According to LDA, ZrS2 in P42/nmc (remark: doubtful: it includes the strain energy of another functional's geometry) has an E − E(Fm3̄m) of -58.10 meV atom⁻¹.
According to SevenNet-0+D3(BJ) (machine-learned potential), Zr₂SrBaO₆ in Amm2 has an E − E(Fm3̄m) of -3.88 meV atom⁻¹.